Computed values

formula & symmetry & functional & spin contribution to the Ce magnetic moment [μB] \\
\hline
monazite CePO4 & - & MS2 & 0.95 \\
tetragonal CeRu2Si2 & No. 139 & HSEsol & 0.96 \\
trigonal Ce2O3 & No. 164 & PBE+D3 & 0.80 \\
orthorhombic CeSi & No. 62 & r²SCAN+D4 & 1.04 \\
C15 Laves phase CeIr2 & - & RPBE & 0.00 \\
orthorhombic CsCeCdSe3 & No. 63 & r²SCANh & 1.02 \\